First-principles data

HSE06 gives Zr2MoSi2 in P4/mbm, No. 127 a theoretical bandgap energy of 0.00 eV.
PBEsol gives BeCd4Se5 in I-4 a theoretical bandgap energy of 0.94 eV.